Computed values

Q: What does PET-MAD-S 1.6 (machine-learned potential) give for B20 NiSi (P213) (-1.2% uniaxial strain along [001])?
A: The lowest optical phonon at the zone centre (negative if imaginary) is 92.97 cm⁻¹.

Task: estimate the rVV10 result for TeSe3O8 (Ama2) (-1% axial strain in the [010] direction).
Answer: volume 15 Å³/atom

Task: estimate the optB86b-vdW result for Cu2ZnGeSe2Te2 (Fmm2) (remark: doubtful: it includes the strain energy of another functional's geometry).
Answer: energy of formation -0.2 eV/atom

Q: What does r2SCAN give for CdSiN2 (I-42d) (+2.4% biaxial strain in the (001) plane)?
A: The energy relative to the unstrained cell is 8.682 meV/atom and the mean in-plane stress, positive in tension is 4.824 GPa.

Task: estimate the r2SCAN result for palmierite-type Sr3V2O8 (biaxially strained by -3.6% in the (0001) plane).
Answer: mean electronic relative permittivity 3.704, long-wavelength refractive index (mean over directions) 1.925 and birefringence (extraordinary less ordinary index) 0.008

Task: estimate the HSEsol result for intermetallic Ta3Au (Cmmm).
Answer: density of states within about 0.2 eV of the Fermi level 0.593 states/eV per atom and mean Fermi velocity 4.621 10⁵ m/s

Task: estimate the MACE-MPA-0 (machine-learned potential) result for intermetallic W4Ru3 (R3m).
Answer: shear modulus (Hill average) 54.67 GPa, Young's modulus (Hill average) 153.8 GPa, elastic constant C11 410.1 GPa, elastic constant C12 222.2 GPa, elastic constant C13 198.3 GPa and elastic constant C33 418.4 GPa

Q: What does r2SCAN give for Al4SbAs3 (P-43m)?
A: The volume is 24 Å³/atom.

Task: estimate the PBEsol result for Pb6Se5Te (C2/m).
Answer: volume 29 Å³/atom

Task: estimate the PET-OMat-S (machine-learned potential) result for Ag2AuSn2 (P3m1) (remark: without LO-TO splitting).
Answer: top optical phonon 143 cm-1

As measured, PbS (Fm-3m) has a formation enthalpy of -100.4 kJ/mol (298 K).
Q: What does r2SCAN+rVV10 give for galena (PbS) (Fm-3m)?
A: The energy of formation is -0.7 eV/atom.

Task: estimate the EAM (force field) result for intermetallic Ag3PdNi (P2/m).
Answer: volume 16 Å³/atom